Simulation summary

Calculations on Sr2RuRhGe2 in P-4m2 with PBEsol+DMFT yield a largest lasting moment of a d shell in the paramagnet of 0.084 μB, a largest instantaneous moment of a d shell of 1.426 μB and a mass enhancement of the quasiparticles of 1.047. With PBEsol+DMFT, we obtain for hexagonal Cr3N in P6322 (-4.5% biaxial strain in the (0001) plane, other dimensions held) a largest lasting moment of a d shell in the paramagnet of 0.242 μB, a largest instantaneous moment of a d shell of 1.957 μB and a mass enhancement of the quasiparticles of 1.341. With PBEsol+DMFT, we obtain for orthorhombic Au5Co in Cmmm (remark: not the ground state) a largest lasting moment of a d shell in the paramagnet of 1.875 μB and a largest instantaneous moment of a d shell of 1.955 μB. With PBEsol+DMFT, we obtain for B2 CoSi (+1% uniaxial strain along [001]) a largest lasting moment of a d shell in the paramagnet of 0.254 μB, a largest instantaneous moment of a d shell of 1.311 μB and a mass enhancement of the quasiparticles of 1.438. With PBEsol+DMFT, we obtain for monoclinic Ti4Sc2C3 in C2/m a largest lasting moment of a d shell in the paramagnet of 0.097 μB, a largest instantaneous moment of a d shell of 1.556 μB and a mass enhancement of the quasiparticles of 1.105. Calculations on orthorhombic Au5Pd in Cmmm (on the lattice of NiAu5) with PBEsol+DMFT yield a largest lasting moment of a d shell in the paramagnet of 0.014 μB, a largest instantaneous moment of a d shell of 0.612 μB and a mass enhancement of the quasiparticles of 1.007. Calculations on Co5Pd in P-3m1 (at 5 GPa) with PBEsol+DMFT yield a largest lasting moment of a d shell in the paramagnet of 1.054 μB, a largest instantaneous moment of a d shell of 1.707 μB and a mass enhancement of the quasiparticles of 2.484. With PBEsol+DMFT, we obtain for tetragonal NiFe2Ta in P4/mmm (at 2.5 GPa) a largest lasting moment of a d shell in the paramagnet of 0.847 μB, a largest instantaneous moment of a d shell of 1.917 μB and a mass enhancement of the quasiparticles of 2.096. With PBEsol+DMFT, we obtain for hexagonal GaMo2TiC2 in P63/mmc a largest lasting moment of a d shell in the paramagnet of 0.124 μB, a largest instantaneous moment of a d shell of 1.747 μB and a mass enhancement of the quasiparticles of 1.121. Calculations on monoclinic VNbSe5 in C2 with PBEsol+DMFT yield a largest lasting moment of a d shell in the paramagnet of 0.476 μB, a largest instantaneous moment of a d shell of 1.928 μB and a mass enhancement of the quasiparticles of 1.318. Calculations on tetragonal Rh4Fe3Ge in P4/mmm (at 8 GPa) with PBEsol+DMFT yield a largest lasting moment of a d shell in the paramagnet of 2.848 μB and a largest instantaneous moment of a d shell of 3.003 μB. Calculations on LaLuNi6Cu4 in P6/mmm with PBEsol+DMFT yield a largest lasting moment of a d shell in the paramagnet of 0.126 μB, a largest instantaneous moment of a d shell of 1.002 μB and a mass enhancement of the quasiparticles of 1.525. Calculations on cubic CoCrTa2 in Fm-3m with PBEsol+DMFT yield a largest lasting moment of a d shell in the paramagnet of 0.674 μB, a largest instantaneous moment of a d shell of 1.778 μB and a mass enhancement of the quasiparticles of 1.806. With PBEsol+DMFT, we obtain for NbSi2 in Cmcm a largest lasting moment of a d shell in the paramagnet of 0.089 μB, a largest instantaneous moment of a d shell of 1.704 μB and a mass enhancement of the quasiparticles of 1.061. With PBEsol+DMFT, we obtain for cubic RhSrKH6 in F-43m (+2% biaxial strain in the (110) plane) a largest lasting moment of a d shell in the paramagnet of 0.000 μB and a largest instantaneous moment of a d shell of 1.054 μB. Calculations on PdAuCuSn2 in P3m1 with PBEsol+DMFT yield a largest lasting moment of a d shell in the paramagnet of 0.006 μB, a largest instantaneous moment of a d shell of 0.675 μB and a mass enhancement of the quasiparticles of 1.005. Calculations on orthorhombic Nb2C in Pnnm with PBEsol+DMFT yield a largest lasting moment of a d shell in the paramagnet of 0.000 μB, a largest instantaneous moment of a d shell of 1.688 μB and a mass enhancement of the quasiparticles of 1.076. Calculations on rhombohedral TiNBr in R-3m (-1% uniaxial strain along [11-20]) with PBEsol+DMFT yield a largest lasting moment of a d shell in the paramagnet of 0.022 μB and a largest instantaneous moment of a d shell of 1.316 μB. Calculations on cubic BiCo4In4Sb3 in P-43m (+2% uniaxial strain along [110]) with PBEsol+DMFT yield a largest lasting moment of a d shell in the paramagnet of 0.182 μB, a largest instantaneous moment of a d shell of 1.357 μB and a mass enhancement of the quasiparticles of 1.312. With PBEsol+DMFT, we obtain for B2 CoZr (remark: not the ground state) a largest lasting moment of a d shell in the paramagnet of 0.562 μB, a largest instantaneous moment of a d shell of 1.524 μB and a mass enhancement of the quasiparticles of 1.816. With PBEsol+DMFT, we obtain for orthorhombic SnMn2O4 in Cmmm a largest lasting moment of a d shell in the paramagnet of 4.863 μB and a largest instantaneous moment of a d shell of 4.877 μB. Calculations on monoclinic CuCl3 in C2/m (-1.2% uniaxial strain along [001]) with PBEsol+DMFT yield a largest lasting moment of a d shell in the paramagnet of 0.066 μB, a largest instantaneous moment of a d shell of 0.501 μB and a mass enhancement of the quasiparticles of 1.023. With PBEsol+DMFT, we obtain for FeSi-type RuSi a largest lasting moment of a d shell in the paramagnet of 0.087 μB and a largest instantaneous moment of a d shell of 1.419 μB. With PBEsol+DMFT, we obtain for cubic RhY2 in Fm-3m a largest lasting moment of a d shell in the paramagnet of 0.000 μB, a largest instantaneous moment of a d shell of 1.178 μB and a mass enhancement of the quasiparticles of 1.006. Calculations on orthorhombic MoC in Cmcm (at 8 GPa) with PBEsol+DMFT yield a largest lasting moment of a d shell in the paramagnet of 0.075 μB, a largest instantaneous moment of a d shell of 1.718 μB and a mass enhancement of the quasiparticles of 1.075. With PBEsol+DMFT, we obtain for AgRhS2 in P3m1 a largest lasting moment of a d shell in the paramagnet of 0.016 μB and a largest instantaneous moment of a d shell of 1.164 μB. Calculations on trigonal TiHf2S6 in P-3m1 with PBEsol+DMFT yield a largest lasting moment of a d shell in the paramagnet of 0.000 μB and a largest instantaneous moment of a d shell of 1.420 μB. Calculations on tetragonal NiZr4Ge in I422 with PBEsol+DMFT yield a largest lasting moment of a d shell in the paramagnet of 0.065 μB, a largest instantaneous moment of a d shell of 1.047 μB and a mass enhancement of the quasiparticles of 1.044. Calculations on WMoRuCo in Pmm2 with PBEsol+DMFT yield a largest lasting moment of a d shell in the paramagnet of 0.246 μB, a largest instantaneous moment of a d shell of 1.772 μB and a mass enhancement of the quasiparticles of 1.226. Calculations on cubic AlRuBa2O6 in Fm-3m with PBEsol+DMFT (remark: not the ground state) yield a largest lasting moment of a d shell in the paramagnet of 2.297 μB and a largest instantaneous moment of a d shell of 2.624 μB. With PBEsol+DMFT, we obtain for cubic GaRhRuZr in F-43m a largest lasting moment of a d shell in the paramagnet of 0.033 μB, a largest instantaneous moment of a d shell of 1.437 μB and a mass enhancement of the quasiparticles of 1.103. With PBEsol+DMFT, we obtain for Cd3Mn2SeTe4 in I-4m2 (on the lattice of Cd3Zn2SeTe4) a largest lasting moment of a d shell in the paramagnet of 4.803 μB and a largest instantaneous moment of a d shell of 4.823 μB.